Simulation summary

Formula	Symmetry	Theory	Remark	TiMoN–TiNbN mixing energy (P4/nmm endmembers as reference) [meV per atom]
Ti4NbMo3N4	I4mm	BEEF-vdW	doubtful: the cells may differ in a second way, such as a distortion that only some of them made, so their differences needn't come from the stated change	22.22